First-principles data

crystal & case & theory & WBI of the B–O bond to the leaving group & central B atomic charge (IAO) [e] & intrinsic atomic orbital (IAO) charge of the departing oxygen [e] \\
\hline
third transition state in the aqueous cleavage of the B-O bond of B(OH)2-OSi(OH)3 (a cluster model of borosilicate glass) by HF & 2 further explicit waters, etchant at 1 mol/L, associative path; at this point: B-O breaks & ωB97M-V/SMD//B3LYP-D4 & 0.30 & 1.00 & -0.83 \\